DFT results

[r²SCAN] YIn2GaN4 (space group No. 111): electron effective mass = 0.17 m_0
[GGA-PBEsol] In3GaN2As2 (space group No. 8): atomic volume = 19.7 Å³/atom
[r2SCAN+rVV10] GaBi3Se3Te3 (space group No. 6): minimum optical phonon frequency ω_min at the Γ point (imaginary modes negative) = -72.40 cm^-1
[SevenNet-l3i5 (machine-learned potential)] Y3Co2Ga (space group No. 123): minimum optical phonon frequency ω_min at the Γ point (imaginary modes negative) = 16.59 cm^-1
[r²SCAN] CaZn4Se5 (space group No. 119): harmonic mean of the directional hole effective masses = 0.744 m_0
[GGA-PBEsol] Nb2TaIr (space group No. 131) (remark: without LO-TO splitting): highest optical phonon frequency at Γ = 303 cm^-1
[WC] WC-type OsB: density of states N(E) averaged over approximately EF ± 0.2 eV = 0.275 states/eV per atom, mean Fermi velocity ⟨vF⟩ = 7.252 10⁵ m/s
[r²SCAN] HfNi4Au (space group No. 216) (remark: without LO-TO splitting): highest optical phonon frequency at Γ = 376 cm^-1
[HSE] Mg4LaAg (space group P4/mmm): theoretical band gap Eg = 0.00 eV
[SevenNet-l3i5 (machine-learned potential)] BaLaZn2Si2 (space group No. 164), -1% biaxial strain in the (0001) plane: strain energy = 1.586 meV per atom, mean in-plane stress (negative in compression) = -1.051 GPa
[BLYP] ordered Ba0.5Sr0.5 (space group No. 187): formation enthalpy = 0.07 eV/atom
[GGA-PBEsol] Hf3TaNi2 (space group No. 42): formation enthalpy = -0.31 eV/atom
[LDA] Hf2PtSe2S2Te2 (space group Cm) (remark: doubtful: it includes the strain energy of another functional's geometry): formation enthalpy = -0.91 eV/atom
[HSE] HfZrRu2Sn2 (space group P-4m2): minimum optical phonon frequency ω_min at the Γ point (imaginary modes negative) = -50.42 cm^-1
[GGA-PBEsol] SrLuAgSe3 (space group Cmcm): harmonic mean of the directional hole effective masses = 0.343 m_0, GH = 21.42 GPa, isotropic Young's modulus in the Voigt–Reuss–Hill (VRH) scheme = 56.53 GPa, νH = 0.320, polycrystalline longitudinal sound velocity = 3.398 km s⁻¹
[HSE06+BSE] fluorite-type SrF2: binding energy of the lowest Q = 0 exciton = 1.414 eV, energy of the first bright exciton = 7.747 eV, refractive index at 589 nm including excitonic effects = 1.565 [experiment: refractive index 1.442 (at 589 nm, 298 K)]
[HSE06+D3(BJ)] HfV2SSe5 (space group P3m1) (remark: doubtful: it includes the strain energy of another functional's geometry): formation enthalpy = -1.08 eV/atom
[GGA-PBEsol] Cs3Ta2BiO9 (space group No. 164): minimum optical phonon frequency ω_min at the Γ point (imaginary modes negative) = 40.59 cm^-1
[HSE] HgSiS (space group Pmn21) (remark: doubtful: it relaxed to a cell whose proportions differ from the given one's by over 8%): minimum optical phonon frequency ω_min at the Γ point (imaginary modes negative) = 24.17 cm^-1
[rev-vdW-DF2] BaCd3Te4 (space group No. 123): theoretical band gap Eg = 0.00 eV
[LDA] ordered AlSb0.25As0.75 (space group No. 221): transverse acoustic velocity vT in polycrystalline form = 2.054 km s⁻¹, elastic Debye temperature θD = 258.7 K
[optB86b-vdW] MgPb2Fe2S5 (space group No. 160) (remark: doubtful: it includes the strain energy of another functional's geometry): formation enthalpy = -0.59 eV/atom
[SevenNet-0 (machine-learned potential)] WPt5 (space group No. 189), +3% uniaxial strain along [1-100]: minimum optical phonon frequency ω_min at the Γ point (imaginary modes negative) = 60.85 cm^-1
[TM] Mg2PtZn (space group No. 123): atomic volume = 15.9 Å³/atom